Computed values

Ag2Al3La [P6/mmm] / r²SCAN / density of states N(E) averaged over approximately EF ± 0.4 eV 0.273 states/eV per atom
Al8Ca3Y [P3m1], titanium incorporated on the calcium sublattice (next to 12 Al and 4 Ca), 1/9 substitution / r²SCAN / density of states N(E) averaged over approximately EF ± 0.4 eV 0.506 states/eV per atom
Cu3Ge4La2Pd [P-4m2], neutral germanium vacancy (site 2 of 3), 30-atom simulation cell / HISS / density of states N(E) averaged over approximately EF ± 0.4 eV 0.338 states/eV per atom
As3Sc4Te [P63/mmc] / GGA-PBEsol / density of states N(E) averaged over approximately EF ± 0.4 eV 0.294 states/eV per atom
Pt9Sc2Zn [P4/mmm] / LDA / density of states N(E) averaged over approximately EF ± 0.4 eV 0.686 states/eV per atom
PdIn [Pm-3m], Ga substituting for Pd, 1 in 16 / HSE06 / density of states N(E) averaged over approximately EF ± 0.4 eV 0.270 states/eV per atom
permingeatite (Cu3SbSe4), tin incorporated on the copper sublattice (site 2 of 2), 1/12 substitution / WC / density of states N(E) averaged over approximately EF ± 0.4 eV 0.434 states/eV per atom
Al3Ge2La3Rh [P31m], neutral germanium vacancy, 27-atom simulation cell / HSE06 / density of states N(E) averaged over approximately EF ± 0.4 eV 0.391 states/eV per atom
Al3CuNiPdY3 [P3], neutral nickel antisite on the aluminum site, 27-atom simulation cell / r²SCAN / density of states N(E) averaged over approximately EF ± 0.4 eV 0.669 states/eV per atom
Hf2TiSe3Te3 [P3m1] / r2SCAN-L (remark: doubtful) / density of states N(E) averaged over approximately EF ± 0.4 eV 0.261 states/eV per atom
Ti2CrN3 [P-3m1], neutral Cr vacancy, 48-atom cell / r²SCAN / density of states N(E) averaged over approximately EF ± 0.4 eV 0.301 states/eV per atom / spin polarization near the Fermi level -28.66 % / total spin magnetic moment of the cell 16.09 μ_B / highest spin magnetic moment among all atomic sites 2.415 μ_B
Cu3O8V2 [P21/c], chlorine incorporated on the oxygen sublattice (site 2 of 4), 1/16 substitution / GGA-PBEsol (remark: not the ground state) / density of states N(E) averaged over approximately EF ± 0.4 eV 0.291 states/eV per atom / spin polarization near the Fermi level -42.13 % / total spin magnetic moment of the cell 4.913 μ_B / highest spin magnetic moment among all atomic sites 0.556 μ_B
La6Se8Y [I4/mmm], neutral selenium vacancy (6-fold site), 30-atom simulation cell / vdW-DF / density of states N(E) averaged over approximately EF ± 0.4 eV 0.545 states/eV per atom
Hf5TiCN5 [Pm], neutral C-on-N antisite (site 4 of 5), 24-atom cell / r2SCAN-L / density of states N(E) averaged over approximately EF ± 0.4 eV 0.296 states/eV per atom
TaTi3Si2Ge2 [Pmm2], neutral Ta-on-Ge antisite (site 1 of 2), 32-atom cell / HSE06 / density of states N(E) averaged over approximately EF ± 0.4 eV 0.453 states/eV per atom
BiGaS2 [P-1] / GGA-PBEsol (remark: doubtful) / density of states N(E) averaged over approximately EF ± 0.4 eV 0.126 states/eV per atom